Formula & Space group & System & Theory & Result \\
\hline
ordered Sc0.6Ga0.4N & C2/m & -0.75% equibiaxial strain in (100) & PBEsol & reciprocal of the direction-averaged inverse hole effective mass 0.435 mₑ; strain energy per atom 1.704 meV atom⁻¹; average in-plane stress (tensile positive) -3.309 GPa \\
Sn2Pb2Se3Te & P4/mmm & - & SevenNet-0 (machine-learned potential) & atomic volume 30.5 Å3/atom \\